Computed values

We ran r2SCAN on HSE06 geometries on nitrogen on the arsenic site complexed with oxygen on the arsenic site (N_As–O_As) in zinc-blende GaAs (space group #216) (charge 0, spin 1/2, about Cs symmetry, nucleus: As with 4 Ga at 2.45 to 2.46 Å, 6.28 Å from the atom with the most spin, mean of 2 alike) (remark: this charge is never the stable one; the isotropic part lacks core polarization; in a test radical the isotropic part was over 25% off the all-electron value) and found that its Fermi contact hyperfine constant of ⁷⁵As is 39.9 MHz and its ⁷⁵As anisotropic HFCC (A∥ − A_iso)/2 is 5.54 MHz.